Simulation summary

PET-MAD-S 1.6 (machine-learned potential) predicts that PdAu2Zn6 (C2/m) has a ΔEf of -0.27 eV atom⁻¹. r2SCAN meta-GGA predicts that a (1 0 0) slab of Li2SrGeS4 (I-42m) (film thickness 6.5 Å) (remark: doubtful: it includes the strain energy of another functional's geometry) has a surface formation energy of 0.46 J m-2. AM05 predicts that Ni7AgB4 (Immm) (near configuration) has an electronic DOS in a window of about ±0.4 eV centered on the Fermi energy of 0.588 states/eV per atom. r2SCAN meta-GGA predicts that the Mo_W defect (site 1 of 3) in W2N3 (Cm) (on 1 of 12 sublattice sites) (remark: doubtful: the average over energy may be far from the value at the Fermi level itself, and can even change the other way) has an electronic DOS in a window of about ±0.4 eV centered on the Fermi energy of 0.086 states/eV per atom. DFT (PBEsol) predicts that a (1 1 0) slab of WIr (P4/mmm) (film thickness 9.7 Å) has a WF of 4.86 eV. r2SCAN+D3(BJ) gives the S_Cl defect (site 1 of 3) in Ru2Cl5Br (Amm2) (on 1 of 20 sublattice sites) an electronic DOS in a window of about ±0.4 eV centered on the Fermi energy of 0.674 states/eV per atom. DFT (PBEsol) predicts that the (11-20) surface of TbPtP (P-6m2) (10.2 Å film) has a magnetic moment of 2.00 μB per atom. r2SCAN meta-GGA gives Nb5SiAs2 (C2/c) an a of 11.31 Å, a lattice constant b of 10.08 Å and a cell parameter along the c axis of 5.123 Å. HSE06 hybrid DFT gives a (1 0 0) slab of RbAg3Se2 (C2/m) (film thickness 15.0 Å) a ⟨dNN⟩ of 2.793 Å, a z_max − z_min of the slab's atomic positions of 13.59 Å and a minimum distance between any two atoms of 2.540 Å. MS2 predicts that Sc4SbAs3O12 (R3m) has a calculated VBM–CBM gap of 4.28 eV. OFR2 gives the Co_Ag defect in Ag4SSe (P4mm) (on 1 of 16 sublattice sites) a total spin magnetic moment of the cell of 2 μ_B and a max. atomic spin moment ms of 1.841 μ_B. HSE06 hybrid DFT gives a neutral Sn vacancy (site 2 of 5) in Sn5Ge4Si (Cm) (30-atom cell, from the pure elements) (remark: doubtful: it includes the strain energy of another functional's geometry) a formation energy of 2.11 eV. BLYP gives a (100)-oriented slab of LaPdAuGe2 (~9 Å thick, indexed on the ordered crystal's axes, outermost Au replaced by Ag) an electronic DOS in a window of about ±0.2 eV centered on the Fermi energy of 0.622 states/eV per atom. DFT (PBEsol) predicts that the (100) surface of Pd7Ni5 (C2/m) (5.4 Å film) has a WF of 5.06 eV. DFT (PBEsol) predicts that BaCo2O3 (P2/m) (remark: doubtful: it relaxed to a cell whose proportions differ from the given one's by over 8%) has a volume per atom of 14.3 Å³ per atom. HISS predicts that a (1 0 0) slab of Sr4CaS5 (I4/mmm) (film thickness 6.3 Å) has a calculated VBM–CBM gap of 2.52 eV. HSE06 hybrid DFT predicts that Ba3SrHf2Se8 (Pm) has a theoretical density of 5.313 g cm⁻³, a ⟨dNN⟩ of 2.699 Å, an a of 7.417 Å, a lattice constant b of 7.291 Å, a cell parameter along the c axis of 9.055 Å and a lattice angle β of the conventional cell of 108.2 degrees. PBEsol+DMFT predicts that a neutral V-on-Co antisite (4-fold site) in Co4NiVS8 (R3m) (28-atom cell) has a largest screened d-shell local moment in the paramagnetic phase of 1.948 μ_B and a largest equal-time local magnetic moment of any d shell of 2.411 μ_B. r2SCAN meta-GGA gives Ca3Zn (Cmcm) an a of 4.028 Å, a lattice constant b of 13.42 Å and a cell parameter along the c axis of 10.15 Å. DFT-LDA gives a (1 0 0) slab of Mg3Si2 (P43212) (film thickness 5.2 Å) (remark: doubtful: it includes the strain energy of another functional's geometry) a surface formation energy of 0.79 J m-2. PBEsol+D3(BJ) predicts that Ga5Al3P5As3 (P1) has a calculated largest energy gap near the Fermi level of 0.451 eV and a calculated highest occupied to lowest unoccupied eigenvalue gap of 0.451 eV. MACE-MPA-0 (machine-learned potential) predicts that Ca12Sn3SiO4 (Im-3m) has a ΔEf of -1.65 eV atom⁻¹. TM gives the neutral Sc_Zr defect in ScZrSnC (P-6m2) (pure-element reservoirs, 32-atom supercell) (remark: doubtful: it includes the strain energy of another functional's geometry) a formation energy of 0.35 eV. r2SCAN+rVV10 gives Mo2WPt6CuNi2 (Cmmm) a ΔEf of -0.23 eV atom⁻¹.